| Formula | System | Method | Remark | Result |
|---|---|---|---|---|
| CO* on Ir(100) | 1.19 nm² cell | RPBE//rev-vdW-DF2 | the surface itself rearranges; a forced packing, past saturation | mean adsorption energy per adsorbate (negative if bound) (18.5 per nm²) 0.05 eV |
| adlayer of NH$_{3}$ on Al/Cu-terminated θ-CuAl$_{2}$(101) | 1.41 nm² cell | r2SCAN+rVV10//rev-vdW-DF2 | not checked against measurements | mean adsorption energy per adsorbate (negative if bound) (0.7 per nm²) -1.02 eV; mean adsorption energy per adsorbate (negative if bound) (2.8 per nm²) -0.84 eV; mean adsorption energy per adsorbate (negative if bound) (4.3 per nm²) -0.77 eV; mean adsorption energy per adsorbate (negative if bound) (5.7 per nm²) -0.61 eV; mean adsorption energy per adsorbate (negative if bound) (6.4 per nm²) -0.52 eV |
| an adlayer of C2H4 on Rh(100) | 1.16 nm² cell | rev-vdW-DF2 | - | mean adsorption energy per adsorbate (negative if bound) (6.0 per nm²) -1.14 eV; mean adsorption energy per adsorbate (negative if bound) (6.9 per nm²) -0.93 eV |
| (110) facet of RuAl, Al/Ru-terminated, with adsorbed NO | 1.01 nm² cell | r2SCAN+rVV10//rev-vdW-DF2 | not checked against measurements; at best metastable in rev-vdW-DF2; the slab's lower magnetic state isn't used | mean adsorption energy per adsorbate (negative if bound) (9.9 per nm²) -2.50 eV; mean adsorption energy per adsorbate (negative if bound) (15.8 per nm²) -1.69 eV |
| adsorbate layer of CO on NiAl(100) with Al termination | 1.0 nm² cell | r2SCAN+rVV10//rev-vdW-DF2 | not checked against measurements; lies above a mixture of thinner and denser layers in rev-vdW-DF2 | mean adsorption energy per adsorbate (negative if bound) (6.0 per nm²) -1.50 eV; mean adsorption energy per adsorbate (negative if bound) (8.0 per nm²) -1.27 eV |
| an adlayer of MoO3 on Mo(111) | 1.2 nm² cell | rev-vdW-DF2 | not checked against measurements | mean adsorption energy per adsorbate (negative if bound) (0.8 per nm²) -7.74 eV; mean adsorption energy per adsorbate (negative if bound) (1.7 per nm²) -7.69 eV; mean adsorption energy per adsorbate (negative if bound) (2.5 per nm²) -7.57 eV; mean adsorption energy per adsorbate (negative if bound) (3.3 per nm²) -7.26 eV; mean adsorption energy per adsorbate (negative if bound) (4.2 per nm²) -6.81 eV |
| (0001) facet of Ti$_{5}$Si$_{3}$, Si/Ti-terminated, with adsorbed NO | 1.44 nm² cell | rev-vdW-DF2 | not checked against measurements; the surface itself rearranges; at best metastable in rev-vdW-DF2; the program warned about an electronic state | mean adsorption energy per adsorbate (negative if bound) (8.3 per nm²) -2.84 eV |
| CH$_{3}$ adlayer/Al-terminated D0₂₃-ZrAl$_{3}$(110) | 1.47 nm² cell | rev-vdW-DF2 | not checked against measurements; the surface itself rearranges; at best metastable in rev-vdW-DF2 | mean adsorption energy per adsorbate (negative if bound) (10.9 per nm²) -1.79 eV |
| NH$_{3}$* on Al/Cu-terminated η2-CuAl(001) (b < c < a) | 1.23 nm² cell | r2SCAN+rVV10//rev-vdW-DF2 | not checked against measurements | mean adsorption energy per adsorbate (negative if bound) (0.8 per nm²) -1.26 eV; mean adsorption energy per adsorbate (negative if bound) (4.1 per nm²) -1.00 eV; mean adsorption energy per adsorbate (negative if bound) (5.7 per nm²) -0.81 eV; mean adsorption energy per adsorbate (negative if bound) (6.5 per nm²) -0.72 eV |